According to HSE06 hybrid DFT, an ordered In<sub>0.5</sub>Ga<sub>1.5</sub>NSb(11-20) slab (space group R3m) (9.5 Å film) has a conduction band minimum below the vacuum level of 4.36 eV.

At the optB88-vdW level, In-site Ga (GaIn) in intermetallic Nb<sub>3</sub>In (space group P4/mmm) (1 in 8) shows an electronic density of states near the Fermi level (within about 0.4 eV) of 0.690 states/eV per atom.